First-principles data

1. Cs₅HF₄ (space group I4/m, #87), neutral H self-interstitial, 30-atom cell: DFT (LDA) net magnetic moment of the simulation cell (spin only) 1 Bohr magnetons, largest atomic spin magnetic moment 0.389 Bohr magnetons